{"formula": "Ge vacancy near the SiO2/Ge(001) interface", "case": "site with 4 bonded Ge neighbours, 7.7 Å into Ge from interface 1", "xc": "HSE06", "remark": "one site in one model; one charge is only metastable; not converged with the cell's size; this method missed its lab check", "vertical transition level relative to the Ge valence band maximum, q = -3 → -4 [eV]": 1.10, "relaxation energy after the vertical transition from charge -3 to -4 [eV]": 0.15, "vertical transition level relative to the Ge valence band maximum, q = -4 → -3 [eV]": 0.88, "relaxation energy after the vertical transition from charge -4 to -3 [eV]": 0.07, "ΔQ (-3/-4) [amu^½ Å]": 2.5}